DFT results

PBEsol on rescaled r2SCAN geometries gives Ar bound to a monovacancy in hexagonal Ru [P63/mmc, hexagonal] (remark: not checked against measurements; the small cell strains the interstitial, raising its energy) a common logarithm of the vacancy content per matrix atom that puts half of the Ar in Ar–vacancy complexes at 100 °C of -111.8, a common logarithm of the vacancy content per matrix atom that puts half of the Ar in Ar–vacancy complexes at 400 °C of -62.4 and a common logarithm of the vacancy content per matrix atom that puts half of the Ar in Ar–vacancy complexes at 800 °C of -39.6.